compound & case & theory & remark & ⁷¹Ga quadrupole coupling constant (C_Q) [MHz] & EFG asymmetry parameter η \\
\hline
amorphous InGaZnO4 & Ga atom (bonded to 5 O; 2.71 Å from the defect) at an O vacancy (charge +2; the missing O was bonded to 1 In, 1 Ga and 1 Zn; nearest metals Ga at 2.3 Å, In at 2.5 Å, Zn at 2.7 Å, Ga at 2.7 Å and Ga at 3.2 Å) & r2SCAN & such values missed their lab check; a learned potential made the glass & 16.3 & 0.23 \\
non-crystalline Ga2O3 & Ga atom (bonded to 5 O at 1.86 to 1.97 Å), non-defective cell, melt-quench realization 3 & r2SCAN & such values missed their lab check; a learned potential made the glass & 15.4 & 0.43 \\